Computed values

rupture of the Si–N bond of Si(NH2)F2-N(SiH3)2 (a molecular model of silicon nitride) by the OH⁻ anion together with the N(CH3)4⁺ cation in water, 3 further explicit waters, etchant at 1 mol/L, its parts already together, associative path
functional: ωB97M-V/C-PCM//B3LYP-D4
remark: this method missed its lab check; in ωB97M-V/SMD it lies below a neighboring minimum, so is no barrier from that side
G(TS3, H transfer) − G(isolated reactants) at 25 °C: -10.2 kJ mol⁻¹

bare monoclinic HfO2(-111), recoil ejection of O from the surface, kick along the outward normal to the O atom, which has 4 O-Hf bonds to the surface and lies 1.94 Å below the highest atom, 1.31 nm² cell at 0 K, one trajectory after a recoil of 13.7 eV
functional: r²SCAN molecular dynamics
restoring force on O at 4.26 fs: 3.92 eV/Å
restoring force on O at 8.87 fs: 4.70 eV/Å
restoring force on O at 13.15 fs: 5.21 eV/Å
restoring force on O at 19.19 fs: 2.00 eV/Å
restoring force on O at 26.17 fs: 2.28 eV/Å
restoring force on O at 32.69 fs: 2.07 eV/Å

CH2NH* → CH2N* + H* step on Al-terminated D0₂₃-ZrAl3(110)
functional: RPBE//rev-vdW-DF2
activation energy from the adsorbed reactant: 1.16 eV
ETS − E(gas-phase reactant): 0.08 eV

monoclinic gallium oxide, substitutional Pd impurity at the Ga site (Pd_{Ga}), charge 0, spin 1/2, on the Ga site with 6 O at a mean 2.00 Å, about C1 symmetry, nucleus: O with 3 Ga at 1.88 to 2.13 Å and 1 Pd at 2.00 Å, 2.0 Å from the atom with the most spin
functional: HSE06
remark: the sign means little, as η is near 1
¹⁷O quadrupole coupling constant: -3.16 MHz
EFG asymmetry parameter η: 0.98

amorphous In-Ga-Zn oxide (In:Ga:Zn = 3:2:1), 10 O atoms (those within 4 Å of the defect) at an O vacancy (charge +2; the missing O was bonded to 1 In, 1 Ga and 2 Zn; nearest metals In at 2.2 Å, Zn at 2.3 Å, Ga at 2.5 Å, Zn at 2.6 Å and In at 3.6 Å)
functional: r2SCAN
remark: not checked against measurements; a learned potential made the glass; includes a lasting rearrangement of the glass; without the cell's charged background, about 0.2 eV higher per unit of positive charge
initial-state contribution to the mean oxygen 1s binding-energy shift from the same atoms in the absence of the defect: 0.26 eV

V_O plus 2 N replacing 2 neighboring O, near the a-La2O3/a-SiO2 heterointerface, 1.8 Å into the amorphous La2O3 from interface 1
functional: HISS
remark: one site in one model; shallow levels aren't counted; involves a charge at which two N have bonded as N2 or its anion; the defect moves or rebonds away from this site; includes a wider rearrangement of the stack
most stable defect charge state with the Fermi energy at the amorphous La2O3 valence-band edge: 6 e
stable charge q with the Fermi energy at the amorphous La2O3 conduction-band edge: -2 e

Si–N bond cleavage in the silicon nitride cluster model Si(NH2)3-NHSiH3 by HF with H3PO4 in aqueous solution, 3 further explicit waters, etchant at 1 mol/L, its parts already together, associative path
functional: ωB97M-V/SMD//B3LYP-D4
remark: this method missed its lab check
ΔE(TS3) from separated reactants, Si–O formation with H transfer: -143.9 kJ mol⁻¹
ΔE(IM3, adduct) relative to separated reactants: -225.0 kJ mol⁻¹

an extra La atom in amorphous SnO2, Fermi level at mid-gap
functional: r2SCAN
remark: not checked against measurements; a learned potential made the glass
ground-state charge state: 3 e

amorphous mixed oxide of indium, gallium and zinc in the atomic proportions 3:1:1, In atom (bonded to 6 O at 2.07 to 2.32 Å), defect-free, quenched sample 7
functional: r²SCAN with semicore states
remark: such values missed their lab check, which had only other elements; a learned potential made the glass
quadrupole coupling constant C_Q of ¹¹⁵In: -215 MHz

aqueous cleavage of the B-O bond of BF2-OSi(OH)3 (a cluster model of borosilicate glass) by F⁻ with NH4⁺, 3 further explicit waters, etchant at 1 mol/L, its parts already together, associative path
functional: r²SCAN-D4/SMD//B3LYP-D4
remark: this method missed its lab check; the change with temperature is unreliable
log10 k (Eyring, per bond, k in s⁻¹, 80 °C, 1 M preassociated etchant): -1.9

a-InGaZnO4 surface at a coverage of 6.9 OH/nm², band of the bend of OH bonded to Ga and In (the highest in wavenumber of 4 such; one mode per cell) at the reacting site before the step O-SiH2(NEt2)* + H2O → O-SiH2(OH)* + HNEt2 (earlier: SiH2(NEt2)2 binds at O-H and loses NEt2 as HNEt2), 1.2 nm² cell
functional: PBEsol
remark: not checked against measurements; one small patch, and a learned potential made the glass; rough, from few k-points
in-plane IR intensity per cell (x + y): 37 km/mol

the aqueous cleavage of the Ge-Ge bond of Ge(GeH3)2(OH)-GeH3 (a cluster model of germanium) by NH2O⁻, 3 further explicit waters, etchant at 1 mol/L, associative path
functional: PBE0-D3(BJ)/SMD//B3LYP-D4
remark: this method missed its lab check; the change with temperature is unreliable; ωB97M-V's barriers for Ge and SiGe are far above those from measured etch rates
log10 of the reaction rate per bond in 1/s from the Eyring equation at 80 °C with 1 M etchant: -0.6

reaction ScCp2Cl* → ScCpCl* + (Cp)* on Al/Sc-terminated Al3Sc(111) precovered with 10.3 H per nm², 2.03 nm² cell
functional: rev-vdW-DF2
remark: this method missed its lab check on clean surfaces' barriers; DFT didn't follow the whole path; the clean surface's value is doubtful; it binds differently on the clean surface
ΔΔE_TS (covered − clean, each vs. gas phase): 1.04 eV

Mo/V(110), single adatom at a close-packed step
functional: transition-state theory on PBEsol
remark: the same calculation in r2SCAN+rVV10 missed its lab check on barriers; the adatom is metastable, as it's lower once it enters or rearranges the surface
hop frequency per pathway on the terrace at 25 °C: 2.8e+08 s⁻¹
hop frequency per pathway on the terrace at 100 °C: 1.6e+09 s⁻¹
hop frequency per pathway on the terrace at 250 °C: 1.2e+10 s⁻¹
hop frequency per pathway on the terrace at 400 °C: 3.8e+10 s⁻¹

aqueous [Cr(C4H5O6)(H2O)4]²⁺, octahedral, quartet, ligand bound by 1 alcohol OH and 1 carboxyl O, protonated at alcohol O, carboxyl O and coordinated alcohol O; ligand, in any protonation state: L-tartrate
functional: ωB97M-V/SMD//B3LYP-D4 with no outer waters
Cr IAO atomic charge: 1.59 e
total IAO partial charge on L-tartrate: -0.36 e
mean IAO fragment charge per aquo ligand: 0.19 e
net atomic charge of the most positive H from IAO population analysis: 0.455 e
electron spin population at the chromium centre: 2.93

the aqueous cleavage of the B-O bond of B(OH)2-OSi(OH)3 (a cluster model of borosilicate glass) by HF, no further explicit waters, etchant at 1 mol/L, associative path
functional: ωB97M-V/SMD//B3LYP-D4
remark: this method missed its lab check
complexation free energy at 25 °C (reactant complex minus separated reactants): 8.2 kJ mol⁻¹
Gibbs free energy of the first intermediate (adduct) relative to the separated reactants at 25 °C: 72.1 kJ mol⁻¹
relative Gibbs energy of TS2 (hydrogen transfer, 25 °C, separated reactants as zero): 83.9 kJ mol⁻¹
free energy of intermediate 2 (an adduct) with respect to the isolated reactants at 25 °C: 4.7 kJ mol⁻¹
ΔG(TS3, B–O cleavage + H transfer) vs. separated reactants at 25 °C: 101.9 kJ mol⁻¹
ΔGPC relative to isolated reactants (T = 25 °C): -5.3 kJ mol⁻¹

In on Si's site with added H near the interface of SiO2 on Si(001) (model 3), 3.4 Å into the Si from interface 1
functional: HSE06
remark: one site in one model; a metastable level; the passivant doesn't stay bonded at the defect; its rebonding leaves an atom further out short of a bond; its depth differs with its charge; this method missed its lab check
Fermi energy relative to the Si VBM at which charge states -1 and -2 are equally stable: 1.09 eV

the reaction Mo((CH3)3CN)2(N(CH3)2)2* → Mo((CH3)3CN)(N(CH3)2)2* + (CH3)3CN* on Si-terminated tetragonal MoSi2(112) precovered with 3.6 I per nm², 1.65 nm² cell
functional: optB88-vdW//rev-vdW-DF2
remark: the same calculation in rev-vdW-DF2 missed its lab check on clean surfaces' barriers; the surface itself rearranges
activation energy from the adsorbed reactant: 2.25 eV
ETS − E(gas-phase reactant): -0.60 eV

gaseous SbCl3(thf), name: trichloro(tetrahydrofuran)antimony
functional: binary-encounter-Bethe (BEB) theory on Hartree-Fock orbitals with an ωB97M-V threshold
remark: not checked against measurements
Maxwellian-averaged ionization rate coefficient at an electron temperature of 2 eV: 4e-16 m³/s
Maxwellian-averaged ionization rate coefficient at an electron temperature of 3 eV: 3.8e-15 m³/s
Maxwellian-averaged ionization rate coefficient at an electron temperature of 5 eV: 2.8e-14 m³/s
Maxwellian-averaged ionization rate coefficient at an electron temperature of 10 eV: 1.6e-13 m³/s

hydrolysis of the Si–N bond in the silicon nitride cluster model SiF3-NHSi(OH)3 by water in aqueous solution, 3 further explicit waters, in pure water, associative path
functional: ωB97M-V/C-PCM//B3LYP-D4
remark: this method missed its lab check
ΔGPC relative to isolated reactants (T = 25 °C): -48.2 kJ mol⁻¹

reaction HI* → H* + I* on Rh(111) precovered with 2.5 Me-amd per nm², 1.57 nm² cell, Me-amd: N,N'-dimethylacetamidinate
functional: harmonic transition-state theory on optB88-vdW//rev-vdW-DF2
remark: the same calculation in rev-vdW-DF2 missed its lab check on clean surfaces' barriers; the saddle is mainly another motion than the bond's breaking
log₁₀ of the forward rate constant kf (s⁻¹) at 200 °C: 12.2
log₁₀ of the forward rate constant kf (s⁻¹) at 300 °C: 12.3
log₁₀ of the forward rate constant kf (s⁻¹) at 400 °C: 12.3
300 °C reverse rate constant per site at unit coverages, log10(k/s⁻¹): -4.3

hydrogen transfer to the surface (Si3H8* → SiH3SiHSiH3* + H*) on tetragonal WSi2(112) with Si termination and an initial Si adatom density of 9.6 nm⁻², 1.24 nm² cell
functional: RPBE//rev-vdW-DF2
remark: it binds differently on the clean surface
ΔΔE_TS (covered − clean, each vs. gas phase): 0.24 eV

Al2O3 on GaN(0001), Ga atom (bonded to 4 N at 1.92 to 2.02 Å; 2.4 Å from the defect's centre; 3.5 Å into the GaN from the interface at the Ga face (0001) of GaN) at interstitial H (charge +1; 1.3 Å into the GaN from the interface at the Ga face (0001) of GaN) in a stack
functional: HSE06 ΔSCF
remark: atoms' shifts narrowly missed their lab check; one small model of the interface; the glass has partly ordered
EB(Ga 2p, with defect) − EB(Ga 2p, same atom without defect): 0.38 eV

a free-standing (101) film of 6 cation layers cut from tetragonal (P42/nmc) ZrO2, indexed on a 3.6 × 3.6 × 5.2 Å cell, with 2 H2O taken up on each face, doped with 1 Ge for Zr per 45 Å² cell, dopants in the middle layers
functional: PBEsol on r²SCAN+rVV10 geometries
remark: not checked against measurements; sensitive to the arrangement of H
magnitude of the change in the vacuum-level step ΔE_vac due to doping: 0.01 eV

uncovered (110) face of molybdenum, band of the rock of CH3 bonded to Al and Mo (mixed with the rock of CH3 bonded to Al; the lower in wavenumber of 2 such; one mode per cell) at the reacting site after the step AlMe3 → AlMe2* + Me*, 1.1 nm² cell
functional: r²SCAN+rVV10
remark: the product may have lower forms
assigned motion's contribution to the vibrational band: 72 %

interstitial C at the Σ7 (321)[-111] symmetric tilt grain boundary in bcc W, one C atom per 0.38 nm² of boundary, pulled along its normal at 0 K with the lateral lattice held, 60-site bicrystal 5.5 Å across at its narrowest with boundaries 13 Å apart
functional: PBEsol
remark: not checked against measurements; usually a few % past an instability
ideal strength in tension, taken as the highest normal stress: 34.5 GPa

H-terminated GaN(0001) apart from the reaction site, reaction B(C2H5)3(g) + NH2* → NH(B(C2H5)2)* + C2H6(g) (exchange with a surface group; the two bonds swap partners) at a surface Ga atom, H on three top atoms in four, a neighbouring Ga bears H, 1.05 nm² cell
functional: HSE06-D3(BJ)//r²SCAN+rVV10
remark: not checked against measurements; the surface rearranged as it relaxed
transition-state energy relative to an intermediate: 1.72 eV
ΔE‡ measured from the infinitely separated reactants: -0.44 eV
reverse barrier height with respect to the products in their adsorbed state: 1.21 eV

aqueous conversion of [In(C3H7NO2)(OH)(H2O)4]²⁺ (octahedral, singlet, ligand bound by 1 carboxyl O, protonated at amine N) to [In(C3H7NO2)(OH)(H2O)5]²⁺ (pentagonal bipyramidal, singlet, ligand bound by 1 carboxyl O, protonated at amine N), balanced by liquid water; ligand, in any protonation state: L-alaninate
functional: LC-ωPBE-D3(BJ)/SMD//B3LYP-D4 with no outer waters
remark: not checked against measurements
ΔG⦵ at 25 °C: 30.0 kJ mol⁻¹

0°-aligned MgCl2-on-ZrS2 heterobilayer with AbC-BcA stacking order, sites lettered from the bottom, anions in capitals, strained to a common lattice
functional: rev-vdW-DF2 with spin-orbit coupling
remark: not checked against measurements
valence band maximum at the Γ point with respect to the top-surface vacuum level: -6.467 eV
proportion of the valence-band-edge state localised in layer 1 from the bottom: 100 %
proportion of the valence-band-edge state localised in layer 2 from the bottom: 0.00 %
CBM at M vs. vacuum (top surface): -5.433 eV
layer-resolved CBM weight (layer 1, numbered bottom to top): 100 %
layer-resolved CBM weight (layer 2, numbered bottom to top): 0.00 %

Si2N2O (disilicon dinitride oxide) (space group No. 36), pair made of a substitutional Al impurity at the Si site and a H interstitial defect (Al_{Si}–H_{i}), in its lowest form at each charge
functional: DD-r²SCAN
remark: the supercell may bias an open shell's anisotropy; not checked against measurements
sensitivity of the defect formation energy to biaxial tensile strain in the (001) plane, charge state +1, electron chemical potential at the VBM: -24 meV/%
strain sensitivity of the charged-state formation energy at the VBM, q = +1, uniaxial tensile stress along [100], signed per unit tensile strain: -8 meV/%

single Mn adatom at a type-A step edge (square microfacet) of Pd(111)
functional: RPBE
remark: the same calculation in r2SCAN+rVV10 missed its lab check on metal adatoms; the slab's magnetism may be an artefact
adsorption energy at the step foot, relative to the free atom (negative = bound): -3.829 eV

intermediate in the aqueous oxidation of the Ge-Si bond of GeH3-SiH3 (a cluster model of SiGe) by H2O2 with HF, 3 further explicit waters, etchant at 1 mol/L, its parts already together, multistep oxidation; at this point: with the bond whole
functional: ωB97M-V/SMD//B3LYP-D4
bond order (Wiberg) of the Ge–Si linkage to the departing fragment: 0.91
central Ge atomic charge (IAO): 0.16 e
IAO-derived partial atomic charge on the Si being displaced: 0.57 e